Calculated properties

Compound	Symmetry	Theory	Magnetization M [Bohr magnetons per atom]
CoAlVO5	C2/c, No. 15	r²SCAN+U	0.0
ScMg5Au4	R-3m, No. 166	r2SCAN	0.0